cubic CoHfMnNb in F4̄3m, No. 216 by TASK -> computed VBM–CBM gap 0.0 eV
hexagonal AlAuCa (101̄0) surface in P6̄2m, No. 189, 12.3 Å thick film by PET-OMAD-S (machine-learned potential) -> γ_surf 0.9 J/m^2
monoclinic PSi₂Te₃Y₆ in C2/m, No. 12, neutral Cᵢ, 36-atom supercell by r²SCAN -> greatest distance moved by any host atom 0.259 Å
Pt4Au in I4/m, (101) surface, 10.0 Å film by GGA-PBEsol -> computed VBM–CBM gap 0.0 eV
InGa6P7 in Imm2, neutral P interstitial, 28-atom cell by r²SCAN -> greatest distance moved by any host atom 1.168 Å
rhombohedral Al₂FeLaO₆ in R3, No. 146, F_O (site 1 of 2), x_F = 16.7% by DSH (remark: not the ground state) -> computed HOMO-LUMO gap 4.795 eV, cell spin magnetic moment 4 μ_B, largest on-site spin moment 3.634 μ_B
A15 CoV₃, Al_V, 1-in-24 replacement by GGA-PBEsol -> DOS within ~0.4 eV of E_F 0.973 states/eV per atom
tetragonal SiTaZr (0 0 1) surface in I4/mmm, No. 139, 14.6 Å thick film by HSE03 (remark: doubtful: it includes the strain energy of another functional's geometry) -> γ_surf 1.9 J/m^2
CaRh2Si2 in I4/mmm, Al substituting for Si, 1 in 10 by r²SCAN -> DOS within ~0.4 eV of E_F 0.330 states/eV per atom
Sn2Se3Te in Pmn21, sheet, 2 layers by HSE06+D3(BJ) -> computed VBM–CBM gap 0.6 eV
ScUCo3Ge in P63mc by WC (remark: doubtful: it includes the strain energy of another functional's geometry) -> U₂Co₃Ge–Sc₂Co₃Ge mixing energy (P63/mmc endmembers as reference) 60.45 meV atom⁻¹
triclinic ordered Cd₀.₅Hg₀.₅VO₃ in P1, No. 1 by DD-RSH-CAM -> computed VBM–CBM gap 1.8 eV
orthorhombic Mo₅Sc (1 0 0) surface in Cmmm, No. 65, 11.1 Å thick film by optPBE-vdW -> electron work function 4.5 eV
orthorhombic O₆Ti₂V in C222, No. 21 by HSE -> DOS within ~0.4 eV of E_F 0.000 states/eV per atom, largest on-site spin moment 0.759 μ_B
BeZn2Hg2Te5 in Pm by HSE (remark: doubtful: it includes the strain energy of another functional's geometry) -> BeZn₄Te₅–BeHg₄Te₅ mixing energy (R3m endmembers as reference) 4.236 meV atom⁻¹
hexagonal AgCeGe in P6₃mc, No. 186 by GGA-PBEsol -> computed VBM–CBM gap 0.0 eV
MgZnHg2SeTe3 in Pmm2 by GGA-PBEsol -> cell volume per atom 31 A^3/atom
tetragonal Cd₂Cs₃O₈Ti₂Tl in P4̄, No. 81 by DFT-LDA (remark: doubtful) -> directionally averaged hole effective mass (harmonic mean) 2.252 m0
Co₃Ni₂Pt₄, (100) film, ≈8-Å-thick layer with the outermost Pt substituted by Pd, indices in the ordered crystal's lattice basis by HSE -> DOS within ~0.2 eV of E_F 0.305 states/eV per atom, spin polarization near the Fermi level -14.70 %, largest on-site spin moment 2.548 μ_B
trigonal CV₂ in P3̄m1, No. 164, Sb_V, 1-in-18 replacement by MN15-L -> DOS within ~0.4 eV of E_F 0.445 states/eV per atom
YCoSi in P4/nmm, (100) surface, 3.9 Å film by DFT-LDA -> electron work function 3.6 eV
monoclinic Bi₂Cs₃ in C2/c, No. 15 by HSE -> DOS within ~0.4 eV of E_F 0.846 states/eV per atom
YPt2Cu2 in I4/mmm by MACE-MPA-0 (machine-learned potential) -> C44 32.40 GPa, ν_VRH 0.386, polycrystalline longitudinal sound velocity 3.792 km/s, aggregate shear-wave velocity V_S 1.636 km/s, Debye temperature from elastic constants 211.7 K
monoclinic MoTi₄ (1 0 0) surface in P2₁/m, No. 11, 8.9 Å thick film by HISS -> DOS within ~0.2 eV of E_F 0.733 states/eV per atom